Simulation summary

When monoclinic RbSc3Ta2W2O16 (space group P2/c) (element: O) is calculated with r2SCAN, initial state alone, the mean initial-state estimate of the O 1s binding energy is 526.35 eV and the range of the initial-state estimates of O 1s over the sites is 0.52 eV.

When monoclinic silicon monotelluride (space group P2_1/c) is calculated with HSE06, the calculated band gap is 0.53 eV. Measurements on SiTe (amorphous) find an optical gap of 1.24 eV (mobility edge to mobility edge transition, pump-probe reflectivity).